compound	symmetry	case	functional	result	experiment
trigonal tellurium(10-11) surface	P3₁21	9.6 Å thick	WC	theoretical Eg 0.00 eV	bulk Te (P3121): band gap 0.34 eV (crystalline Te)
HfZr2TiN4	R3m	neutral Zr vacancy (site 1 of 2), 32-atom cell, from the pure elements	PBE	E_form 2.34 eV	-
AsCo₂Ga(001) surface	P2₁	9.4 Å thick	PBE	electron work function 4.49 eV	-
BaMn₂Sb₂	I4/mmm	Sr atom occupying a Ba lattice site, 1 of 5 replaced	PBE	maximum local spin moment 3.635 μB	-